Y5Si3 [P63/mcm]; r²SCAN; theoretical band gap 0.00 eV [experimental value: band gap 0 eV (a metal, no gap)]
K2Be3S4 [#72]; r²SCAN; magnetic moment 0.00 μB/atom
Ca2IrIn [#225]; GGA-PBE; formation energy -0.23 eV/atom
Rb2GeS3 [C2/m]; HSE; theoretical band gap 3.39 eV
Tl3VSe4 [#217]; r2SCAN+rVV10; formation energy -0.63 eV/atom
Sr2PtH2 [#164]; r²SCAN; volume 21.6 Å³/atom
Ti2Mo5S13 [#176], (0001) face; RPBE (remark: on the Ti side of (0001), nearest to Ti); barrier to splitting gaseous H2 in RPBE 0.71 eV; barrier to splitting adsorbed H2 in RPBE 0.92 eV; transition-state energy for splitting H2 in RPBE 0.71 eV; energy of H2's fragments side by side in RPBE 0.66 eV
Li4MoO5 [P-1]; r²SCAN; electron self-trapping energy 0.78 eV; depth of the self-trapped electron's level 1.82 eV; depth of the level of an electron self-trapped on Mo 1.82 eV
4H-SiC, doped with 10^17.8 cm⁻³ Al, grown at 1600 °C with anion share 1; HSE06 defect energies in mass action (remark: an upper limit); log10 of the compensating charge per cm³ 12
ScMgAu2 [#225]; r2SCAN+rVV10; formation energy -0.76 eV/atom
Pb2MgTeO6 [Fm-3m], (110) surface; r2SCAN+rVV10; ionisation energy by the slab's functional 6.56 eV; electron affinity by the slab's functional 3.20 eV
SbOCl (antimony(III) oxychloride) [#14]; HSE; theoretical least direct gap 4.43 eV